NiFeSi₂O₆ in C2/c by r2SCAN+U -> mean atomic volume 10 Å^3/atom
SrCaMnSe₃ in Pnma by r2SCAN+rVV10 -> mean atomic volume 26 Å^3/atom
LaHfSbO6 in P-31c by DFT-r2SCAN -> mean atomic volume 14 Å^3/atom
BaAu₂Br₈ in I422 by r2SCAN+rVV10 -> mean atomic volume 33 Å^3/atom
CrMn2Zn in P4/mmm by DFT-r2SCAN -> mean atomic volume 14 Å^3/atom
SrGeSeO6 in P312 by DFT-r2SCAN -> mean atomic volume 13 Å^3/atom
BaGaBi3 in Pmn21 by r2SCAN+rVV10 -> mean atomic volume 33 Å^3/atom
Sr₂ZnGa₅ in Cmcm by DFT-r2SCAN -> mean atomic volume 23 Å^3/atom
Y3RhAu in P-1 by DFT-r2SCAN -> mean atomic volume 25 Å^3/atom
Pd₈In₂Se in P4/mmm by DFT-r2SCAN -> mean atomic volume 16 Å^3/atom
Nb₃OBr₇ in P3m1 by r2SCAN+rVV10 -> mean atomic volume 24 Å^3/atom
La₂Co₃NiP₄ in P-4m2 by DFT-r2SCAN -> mean atomic volume 15 Å^3/atom